We ran hybrid DFT (HSE06) on monoclinic ordered Ge0.5Si3.5C in Cm and found that its calculated band-gap energy is 0.00 eV.
When a (001)-oriented monoclinic Pd5Ag2 surface in C2/c (7.1 Å thin film) is calculated with rev-vdW-DF2, the calculated band-gap energy is 0.00 eV.